First-principles data

When an C guest atom in an interstitial hole of the asymmetric 70° (10 -6 -4 1)/(8 -6 -2 -9) grain boundary of A3 (hcp) Ru (site ranked 19 of 94 from the most stable by a learned potential, 0.99 solute atoms per nm²) is calculated with DFT-PBEsol (remark: not checked against measurements), the solute energy relative to that at its most favourable site in bulk Ru (negative values indicate a segregation tendency) is -1.17 eV.